Calculated properties

Task: estimate the r²SCAN+rVV10 result for Sn4SbSeS2 (P2/m).
Answer: D(E_F) with spin-orbit interaction 0.34 per eV per atom

Q: What does DFT (r2SCAN) give for Ti10GeBi6 (P-31m)?
A: The magnetization is 0.016 T and the spin polarisation at the Fermi level is -10 %.